Computed values

Crystal & Symmetry & System & Functional & Remark & Result \\
\hline
trigonal As1 Nb1 P1 Ta1 & P3m1 & (11-20) slab, slab thickness = 10.1 Å & PBE & - & N(E) within ~0.2 eV of E$_{F}$ 0.536 states/eV per atom \\
MnP-type nickel monosilicide & Pnma & (100) slab, slab thickness = 5.1 Å & PBEsol & doubtful & N(E) within ~0.2 eV of E$_{F}$ 0.731 states/eV per atom \\
ZrRuSi2 & Pmc21 & (010) surface, 7.1 Å film & PBE & - & N(E) within ~0.2 eV of E$_{F}$ 0.803 states/eV per atom \\
hexagonal close-packed iridium & - & (0001) slab, slab thickness = 6.7 Å & r²SCAN & - & N(E) within ~0.2 eV of E$_{F}$ 1.569 states/eV per atom \\
AgCu2Sn & P21/m & (100) surface, 10.0 Å film & LDA & - & N(E) within ~0.2 eV of E$_{F}$ 0.360 states/eV per atom \\
rhombohedral Ca$_{2}$N (dicalcium nitride) & R-3m & - & WC & - & N(E) within ~0.2 eV of E$_{F}$ 0.277 states/eV per atom; average electron speed at the Fermi level 4.998 10⁵ m/s \\
CoSi$_{2}$ (cobalt disilicide) & - & slab cut parallel to the (111) plane, approx. thickness 12 Å, W instead of the outermost Si & PBEsol & - & N(E) within ~0.2 eV of E$_{F}$ 0.513 states/eV per atom; spin polarization ratio near the Fermi energy 29.10 %; maximum spin magnetic moment on a single atom 0.186 Bohr magnetons \\
4Hb-tantalum diselenide & P6$_{3}$/mmc & two-dimensional (2D) nanosheet, 3L & r²SCAN & - & N(E) within ~0.2 eV of E$_{F}$ 0.559 states/eV per atom \\
CoSi & - & (110) film, about 10 Å thick, with Ni for the outermost Co & PBE & - & N(E) within ~0.2 eV of E$_{F}$ 0.668 states/eV per atom; spin polarization ratio near the Fermi energy -29.81 %; maximum spin magnetic moment on a single atom 0.581 Bohr magnetons \\
orthorhombic B2 Fe1 Ni1 & Pmc2$_{1}$ & (010) slab, slab thickness = 7.8 Å & PBEsol & - & N(E) within ~0.2 eV of E$_{F}$ 0.636 states/eV per atom; spin polarization ratio near the Fermi energy -32.35 %; maximum spin magnetic moment on a single atom 1.141 Bohr magnetons \\
tetragonal Al2 Co1 Pt1 & P4/mmm & (110) slab, slab thickness = 6.4 Å & r²SCAN & - & N(E) within ~0.2 eV of E$_{F}$ 0.388 states/eV per atom; spin polarization ratio near the Fermi energy -10.61 %; maximum spin magnetic moment on a single atom 1.129 Bohr magnetons \\
C54 titanium disilicide & Fddd & (001) slab, slab thickness = 6.4 Å & LDA & - & N(E) within ~0.2 eV of E$_{F}$ 0.880 states/eV per atom \\
NiCuAl2 & P4/mmm & (110) surface, 6.2 Å film & LDA & - & N(E) within ~0.2 eV of E$_{F}$ 0.422 states/eV per atom \\
rhombohedral ordered Sn$_{2.5}$Ge$_{0.5}$C$_{2}$ & R3m & - & r2SCAN+D3(BJ)+SOC & - & N(E) within ~0.2 eV of E$_{F}$ 0.113 states/eV per atom \\
Zr & Fm-3m & (001) surface, 11.2 Å film & PBEsol & - & N(E) within ~0.2 eV of E$_{F}$ 1.796 states/eV per atom \\
tetragonal Ge2 La1 Pd2 & I4/mmm & (100) slab, slab thickness = 6.6 Å & PBEsol+SOC & - & N(E) within ~0.2 eV of E$_{F}$ 0.884 states/eV per atom \\